## (10-10) MgLaZn surface [P-62m], d_slab = 12.7 Å
r²SCAN+SOC results
remark: doubtful: it includes the strain energy of another functional's geometry
surface energy: 1.05 J/m^2

## (001) W3GaAl3Ge2 surface [C2], d_slab = 20.0 Å
optPBE-vdW results
remark: doubtful: it includes the strain energy of another functional's geometry
surface energy: 1.94 J/m^2

## (100) V7Ru surface [I4/mmm], d_slab = 10.5 Å
AM05 results
remark: doubtful: it includes the strain energy of another functional's geometry
surface energy: 3.04 J/m^2

## (110) LaYAuZn surface [P4mm], d_slab = 7.7 Å
HSE06 results
remark: doubtful: it includes the strain energy of another functional's geometry
surface energy: 0.95 J/m^2

## Mn3Ge2 [R-3m], (10-11) surface, 8.4 Å film
PBEsol results
remark: doubtful
surface energy: 1.68 J/m^2

## (0001) Fe6Co surface [R-3m], d_slab = 17.0 Å
HISS results
remark: doubtful: it includes the strain energy of another functional's geometry
surface energy: 2.09 J/m^2

## (11-20) TaNbN surface [P-3m1], d_slab = 9.3 Å
r2SCAN results
surface energy: 2.79 J/m^2

## (10-10) YSc2Al6 surface [P6/mmm], d_slab = 6.7 Å
SG4 results
remark: doubtful: it includes the strain energy of another functional's geometry
surface energy: 1.49 J/m^2